DFT results

Task: estimate the r²SCAN ΔSCF on r²SCAN+rVV10 geometries result for a surface Ir atom (bonded to 9 Ir, and to Hf of the adsorbate; level with the adsorbate-free surface's top heavy atom; one of 2 alike) beside intact adsorbed Hf(NEtMe)4 on pristine iridium (111) substrate (coverage 0.63 × 10¹⁴ cm⁻²) (remark: its lab check passed, but had no case like this).
Answer: Ir 4f7/2 BE (vs. EF, one-point calibration to experiment) 60.24 eV, Ir 4f7/2 chemical shift referenced to the substrate's own Ir 4f7/2 line -0.57 eV, Ir 4f7/2 BE shift from the substrate line (initial-state part only) -0.64 eV and final-state term of ΔEB(Ir 4f7/2) relative to the substrate peak 0.07 eV